Computed values

| Crystal | System | Method | Bader charge of the reacting Ru atom at the transition state [e] | Bader charge of the reacting C atom at the transition state [e] | Bader charge of the reacting H atom at the transition state [e] |
|---|---|---|---|---|---|
| bare ruthenium(0001) | reaction Hf(MeCp)2Me(OMe) → C14H19HfO* + H* (by C-H scission; Hf(MeCp)2Me(OMe) = methoxo(methyl)bis(methylcyclopentadienyl)hafnium) at a full inhibitor layer of butanal (bound by butanal → C4H7O* + ½ H2; 3.8 per nm²), less one molecule per cell,, cell footprint 1.57 nm² | r2SCAN+rVV10 | 0.08 | 0.47 | -0.05 |